Task: estimate the r²SCAN result for ordered ZrAuAl0.25Ga0.75 (P-43m) (+1% uniaxial strain along [001]).
Answer: onset of strong absorption (10 per μm) 1.403 eV, reflectance at 589 nm 52.69 %, refractive index at 589 nm 5.282, extinction coefficient at 589 nm 2.279, refractive index at 193 nm 1.605 and extinction coefficient at 193 nm 2.054

Q: What does r²SCAN give for Ag4TiGeSe2Te4 (Cm) (on the lattice of Ag4SiGeSe2Te4)?
A: The calculated band gap is 0.2 eV.

Q: What does PBEsol give for Sc3Fe2Mn6Ni (R-3m)?
A: The formation energy is -0.1 eV per atom.

Task: estimate the PET-MAD-S 1.6+D3(BJ) (machine-learned potential) result for ordered Cs0.5K0.5TiO6I (C2).
Answer: volume 16 Å³ per atom